Within B2GP-PLYP-D3(BJ)//ωB97X-D3(BJ), the gas-phase dissociation ZnMe(NEtMe) → ZnMe + NEtMe (remark: not checked against measurements) is found to have a bond dissociation energy at 0 K of 3.02 eV.
An O atom (bonded to 1 Ga and 2 Zn at 1.82 to 2.02 Å) in amorphous oxide with a metal composition of In:Ga:Zn = 1:4:1 (non-defective cell, melt-quench realization 2) was studied in LAK on r2SCAN geometries (remark: such values missed their lab check; a learned potential made the glass), where its quadrupole coupling C_Q of ¹⁷O equals 4.11 MHz.
Within binary-encounter-Bethe (BEB) theory on Hartree-Fock orbitals with an ωB97M-V threshold, gaseous GeF2Cl (name: chlorodifluorogermyl radical) (remark: not checked against measurements) is found to have an electron energy at the peak of the ionization cross section of 90 eV.
Σ3 [1-10] tilt ATGB in fcc Rh with (33-1) and (1 1 13) terminating planes was studied in DFT-PBEsol (remark: not checked against measurements; the cut leaves faces that lie above the crystal's plain ones), where its work of separation equals 4.87 J/m².
The etch step (*O)2SiF2 + PF3(g) → (*O)SiF3 + *OPF2 (PF3 breaking the Si-O back bond; once the site has reacted with 1 HF) on α-cristobalite SiO2(101) with 4.9 single silanols per nm² (1.63 nm² cell) was studied in transition-state theory on HSE06-D3(BJ)//r2SCAN+rVV10 (remark: r2SCAN+rVV10 missed its lab check on barriers), where its log10 of the rate of crossing the barrier in s⁻¹ (from the gas at 1 Torr, per free site, 25 °C) equals -31.0, its log10 of the rate of crossing the barrier in s⁻¹ (from the gas at 1 Torr, per free site, 250 °C) equals -17.7, its log10 of the rate of crossing the barrier in s⁻¹ (from the gas at 1 Torr, per free site, 600 °C) equals -10.4, its log10 of the rate constant of crossing the barrier in s⁻¹ (from the adsorbed state, 25 °C) equals -24.8, its log10 of the rate constant of crossing the barrier in s⁻¹ (from the adsorbed state, 250 °C) equals -9.8 and its log10 of the rate constant of crossing the barrier in s⁻¹ (from the adsorbed state, 600 °C) equals -1.7.
Within CCSD(T)//ωB97X-D3(BJ), gas-phase GaH3(CO) fragmentation yielding GaH3 and CO (remark: not checked against measurements) is found to have a bond dissociation energy at 0 K of 0.28 eV.
A surface Zr atom (bonded to 6 O, and to Cl of the adsorbate; 1.6 Å below the adsorbate-free surface's top heavy atom) beside the adsorbed product of the step O-HfCl3* + H2O → O-HfCl2(OH)* + HCl (earlier: HfCl4 binds at O-H and loses Cl as HCl) on hydroxylated monoclinic ZrO2(-111) surface (4.5 bridging OH/nm²) (surface concentration Γ = 0.75 nm⁻²) was studied in r2SCAN ΔSCF on r2SCAN+rVV10 geometries (remark: its lab check passed, but had no case like this; the product may have lower forms; less sure for a transition metal in a compound), where its core-level Zr 3d5/2 binding-energy shift (relative to the substrate's own line) equals -0.17 eV, its initial-state part of the Zr 3d5/2 shift (relative to the substrate's own line) equals -0.25 eV and its final-state (screening) part of the Zr 3d5/2 shift (relative to the substrate's own line) equals 0.08 eV.
Within r2SCAN-D4//ωB97X-D3(BJ), the gas-phase dissociative electron attachment e⁻ + GeMeI → GeMe + I⁻ (remark: not checked against measurements) is found to have a thermochemical threshold energy at 0 K of -0.06 eV.